When a B dopant on a Be site next to a H interstitial defect in α-beryllium monoxide is calculated with HSE06, the association energy for B_{Be}⁺ + Hᵢ⁺ ⇌ (B_{Be}-Hᵢ)²⁺ (energy released on pairing) is -0.68 eV, the association energy for B_{Be}⁺ + Hᵢ⁻ ⇌ (B_{Be}-Hᵢ)⁰ (energy released on pairing) is 1.31 eV and the association energy for B_{Be}⁻ + Hᵢ⁻ ⇌ (B_{Be}-Hᵢ)²⁻ (energy released on pairing) is 0.95 eV.
We ran HSE06 on a Ge dopant on an Al site next to a Ge dopant on an Al site in sapphire (aluminum(III) oxide) (remark: some electrons of Ge_Al–Ge_Al(-4) may be the host's own; some electrons of Ge_Al(-3) may be the host's own) and found that its association energy for Ge_{Al}³⁻ + Ge_{Al}⁻ ⇌ (Ge_{Al}-Ge_{Al})⁴⁻ (energy released on pairing) is -0.48 eV.